Simulation summary

r2SCAN gives SiC3 (Cc) (remark: doubtful) a ΔE<sub>mix</sub> vs. Ia-3 Si and Ia-3 C of 57.40 meV per atom.